crystal, space group, case, functional, remark, result, experimental value
HfSnSe4, P21/m, "ultrathin sheet, 1 layer thick", HSE06+D3, -, calculated band gap 1.35 eV, -
Hf3TiIn(001) slab, Cmcm, film thickness 8.7 Å, GGA-PBEsol, -, surface energy 1.77 J/m², -
Fe3Co4Pt3Ni2, Pm, -, GGA-PBEsol, -, density of states within about 0.4 eV of the Fermi level 1.051 states/eV per atom; spin polarisation near the Fermi level -40.20 %; largest spin moment on one atom 2.801 μB, -
VZn2Ga, P4/mmm, -, r2SCAN+SOC, -, density of states within about 0.4 eV of the Fermi level 0.321 states/eV per atom, -
NaCl-type neodymium mononitride, -, -, LDA+U, -, net magnetic moment 1.50 μB per atom, "saturation moment per atom 1.55 μB (NaCl type, 0 K)"
Ta6Mo5Co, Immm, "neutral C in an interstitial position (C_i), 24-atom supercell", r²SCAN, -, largest shift of a host atom 0.313 Å, -
MgTiAuAg(110) slab, F-43m, film thickness 11.4 Å, GGA-PBEsol, -, surface energy 1.37 J/m², -
WCrB, Immm, "neutral vacancy on the Cr sublattice (VCr), 30-atom supercell", GGA-PBEsol, -, density of states within about 0.4 eV of the Fermi level 0.539 states/eV per atom, -
HfZrN2O, I4mm, "neutral vacancy on the N sublattice (VN), relative to the pure elements, supercell of 25 atoms", rev-vdW-DF2, doubtful: it includes the strain energy of another functional's geometry, formation energy 4.17 eV, -
CaMgTi2O6, R3, "neutral vacancy on the O sublattice (VO) (4-fold site), 40-atom supercell", r²SCAN, -, calculated widest gap near the Fermi level 2.986 eV; calculated gap between filled and empty levels 0.844 eV, -
BaAu2InSn(100) slab, I-4m2, film thickness 4.6 Å, r²SCAN, -, surface energy 0.65 J/m², -
Ni3InSn2, P6/mmm, "Pb replacing In (PbIn), 1 out of 6", r²SCAN, -, density of states within about 0.4 eV of the Fermi level 0.430 states/eV per atom, -
CaZnTeO5, C2/c, -, HSE, -, formation energy -1.76 eV per atom, -
InGaS2Se, Cm, -, TM, -, calculated band gap 0.63 eV, -
RuNi2Cu(11-20) slab, R3m, film thickness 6.4 Å, GGA-PBEsol, -, surface energy 2.54 J/m², -
NbIrIn(10-10) slab, P-62m, film thickness 20.0 Å, DFT-LDA, doubtful: it includes the strain energy of another functional's geometry, surface energy 2.47 J/m², -
delafossite AgInO2, R-3m, "Y substituting for In, 1 in 7", r2SCAN+D3(BJ)-ATM, -, substitution energy -4.67 eV, -
VOs, Pm-3m, -, HSE, -, calculated band gap 0.00 eV, -
Zr2AgSe4, I41/amd, "Ti replacing Zr (TiZr), 1 out of 8", MVS, -, density of states within about 0.4 eV of the Fermi level 0.435 states/eV per atom; spin polarisation near the Fermi level 19.39 %; net spin moment of the cell 2.028 μB; largest spin moment on one atom 0.992 μB, -
Zr2Ni2In(110) slab, Cmmm, film thickness 15.0 Å, r²SCAN, -, mean distance to the nearest neighbour 2.553 Å; distance between the film's outermost nuclei 13.60 Å; shortest distance between two atoms 2.435 Å, -
CaAuSb(10-10) slab, P63mc, film thickness 16.1 Å, SG4, doubtful: the gap is so narrow that the bands may be crossed or inverted, calculated band gap 0.06 eV, -
ScZr2Au6(010) slab, C2/m, film thickness 7.7 Å, r²SCAN, -, mean distance to the nearest neighbour 2.857 Å; distance between the film's outermost nuclei 5.011 Å; shortest distance between two atoms 2.815 Å, -
Al5S8, F-43m, -, optB88-vdW, -, density of states within about 0.4 eV of the Fermi level 0.409 states/eV per atom, -
Ca3Sn(0001) slab, P63/m, film thickness 11.0 Å, HSEsol, -, work function 3.14 eV, -
Sc2Au2Zn3, -, "thin (100)-oriented layer, film thickness ~9 Å, plane indexed on the ordered lattice, Pt replacing the outermost Au atoms", GGA-PBEsol, -, mean distance to the nearest neighbour 2.549 Å; height between the outermost atoms 6.567 Å; distance from a replaced site to the nearest atom of the rest of the film 2.520 Å, -
Rh14SiGe, Fmm2, -, AM05, doubtful: it includes the strain energy of another functional's geometry, formation energy -0.14 eV per atom, -
L12 TiPd3, -, "Sn replacing Ti (SnTi), 1 out of 8", GGA-PBEsol, -, substitution energy 0.53 eV, -
Zn5CdSnO8, Immm, -, GGA-PBEsol, doubtful: the cell and its end members may not have kept one structure, energy of mixing from Cd6SnO8 and Zn6SnO8 in the Fm-3m structure 24.93 meV/atom, -
PdNiF6(11-20) slab, R-3, film thickness 12.3 Å, HSE, -, electron affinity 7.24 eV, -
VPt12Au3, P4/mmm, "neutral vacancy on the Pt sublattice (v_Pt) (site 5 of 5), 32-atom supercell", r²SCAN, -, mean outward shift of the defect site's first shell of neighbours -0.043 Å; largest shift of a host atom 0.169 Å, -
CaIrSn(10-10) slab, P-62m, film thickness 18.6 Å, r2SCAN+SOC, -, surface energy 1.16 J/m², -
NbMoS2Se2, P-1, "neutral Mo on the Se site (MoSe) (next to 2 Mo and 1 Nb), 24-atom supercell", r²SCAN, -, density of states within about 0.4 eV of the Fermi level 0.380 states/eV per atom, -